Sr₂Ir₃PdAs₄ (P4̄m2) / r2SCAN / ε_1 at 633 nm: -4.9 / imaginary part of the dielectric function at 633 nm: 9.3
FePd₅Cu₂ (Fmm2) / r2SCAN / Bader volume averaged over Fe sites: 10.8 Å³ / Bader volume averaged over Pd sites: 15.6 Å³ / Bader volume averaged over Cu sites: 11.4 Å³